Calculated properties

compound; space group; system; method; remark; γ_surf [J/m²]
Mg3Y3PtSi2; P-62m; (10-10) surface, 6.2 Å film; HISS+SOC; doubtful: it includes the strain energy of another functional's geometry; 1.42
Pd3Cu7; C2/m, #12; (100) surface, 6.4 Å film; MACE-MPA-0 (machine-learned potential); -; 1.53
IrAu8; I4/mmm; (110) surface, 18.2 Å film; BEEF-vdW; doubtful: it includes the strain energy of another functional's geometry; 0.88
MgCdSSe; P4/mmm; (110) surface, 16.3 Å film; r2SCAN+SOC; doubtful: it includes the strain energy of another functional's geometry; 0.29
Zr3IrGa5; P-62m, #189; (10-10) surface, 11.5 Å film; BEEF-vdW; doubtful: it includes the strain energy of another functional's geometry; 1.40
MnFe3PtPd; Pmm2, #25; (110) surface, 6.4 Å film; r²SCAN; -; 1.81
MnPd4; I4/m; (001) surface, 7.8 Å film; PET-OMat-S (machine-learned potential); not the ground state; 1.54
Ba2SeH2; P-3m1, #164; (10-11) surface, 10.4 Å film; PBEsol; -; 0.68